Simulation summary

Task: estimate the HSE result for the (Ti_Si + P_C) complex in 4H-SiC (P6_3mc) (ground-state configuration in each charge state) (remark: not checked against measurements).
Answer: shift of the defect formation energy on -1.5% hydrostatic volume change, q = +1, Fermi level pinned at the valence band maximum 331 meV, shift of the defect formation energy on +1.5% hydrostatic volume change, q = +1, Fermi level pinned at the valence band maximum -322 meV, formation enthalpy change of the defect in charge state +1 with -2% equibiaxial strain in the (001) plane, Fermi energy at the valence-band edge 1192 meV, formation enthalpy change of the defect in charge state +1 with +2% equibiaxial strain in the (001) plane, Fermi energy at the valence-band edge -954 meV, E_form(ε = -1%) − E_form(ε = 0), uniaxial σ ∥ [100], q = +1, E_F = E_V, lowest-energy orientation 279 meV and E_form(ε = +1%) − E_form(ε = 0), uniaxial σ ∥ [100], q = +1, E_F = E_V, lowest-energy orientation -180 meV

Task: estimate the HSE result for the (H_i + Al_Si) complex in hafnon (HfSiO4) (ground-state configuration in each charge state) (remark: not checked against measurements).
Answer: formation energy change ΔE_form of the defect in charge state 0 for a -1.5% hydrostatic change in cell volume 123 meV, formation energy change ΔE_form of the defect in charge state 0 for a +1.5% hydrostatic change in cell volume -121 meV, strain-induced shift in formation energy under -2% in-plane biaxial strain on (001), charge state q = 0 139 meV, strain-induced shift in formation energy under +2% in-plane biaxial strain on (001), charge state q = 0 -110 meV, ΔE_form (-1% strain, uniaxial stress ∥ [100], q = 0, most stable orientation) 0 meV and ΔE_form (+1% strain, uniaxial stress ∥ [100], q = 0, most stable orientation) -60 meV